According to r2SCAN+rVV10 on rescaled rev-vdW-DF2 geometries, a single carbon atom substituted into the ruthenium lattice 3.0 Å beneath the (10-10) face (relaxed C position: off-site) (remark: the same calculation in rev-vdW-DF2 missed its lab check on pure metals) has a substitution energy E_subst with CH4 gas minus 2 H2 as the C source and solid Ru as the Ru sink of 4.66 eV and an E_seg (vs. equivalent site 4.6 Å deep, negative when this site is preferred) of -0.16 eV.

According to r2SCAN+rVV10 on rescaled rev-vdW-DF2 geometries, Ge in place of one Ti atom 1.8 Å below the Si-terminated C54-TiSi2(111) surface (axes a < b < c, Ge relaxes off the site) (remark: the same calculation in rev-vdW-DF2 missed its lab check on pure metals; the clean surface is partly reconstructed) has a Ge_Ti defect formation energy with chemical potentials from solid Ge and solid Ti of 3.35 eV and an E_seg (vs. equivalent site 4.7 Å deep, negative when this site is preferred) of -1.37 eV.